Computed values

Crystal; System; Theory; Highest harmonic wavenumber [cm-1]
aqueous [Mo(C2H3O2)(OH)3(H2O)2]; "distorted octahedral, triplet, ligand bound by 1 carboxyl O; ligand, in any protonation state: acetate"; B3LYP-D4/C-PCM with no outer waters; 3827
aqueous species AsO(C6H4O2)(OH)²⁻; "trigonal pyramidal, singlet, ligand bound by 1 phenolic O; ligand, in any protonation state: catecholate"; B3LYP-D4/C-PCM with no outer waters; 3186
aqueous [GeCl(OH)(H2O)2]; seesaw, singlet; B3LYP-D4/C-PCM with no outer waters; 3825
aqueous species Cr(H2PO4)2(H2O)4⁺; "octahedral, quartet, ligand bound by 2 phosphoryl O, protonated at phosphoryl O ×4; ligand, in any protonation state: phosphate"; B3LYP-D4/C-PCM with no outer waters; 3793
aqueous [Pb(C2H3O2)(OH)(H2O)]; "roughly seesaw, singlet, ligand bound by 2 carboxyl O; ligand, in any protonation state: acetate"; B3LYP-D4/C-PCM with no outer waters; 3830
aqueous species Ru(SO4)2(H2O)4²⁻; "octahedral, singlet, ligand bound by 2 sulfuryl O; ligand, in any protonation state: sulfate"; B3LYP-D4/C-PCM with no outer waters; 3786
aqueous [Cd(C5H7O2)(OH)(H2O)2]; "distorted trigonal bipyramidal, singlet, ligand bound by 2 carbonyl O; ligand, in any protonation state: acetylacetonate"; B3LYP-D4/C-PCM with no outer waters; 3839
aqueous species Ti(C7H4O3)(OH)4²⁻; "octahedral, singlet, ligand bound by 1 carboxyl O and 1 phenolic O; ligand, in any protonation state: salicylate"; B3LYP-D4/C-PCM with no outer waters; 3815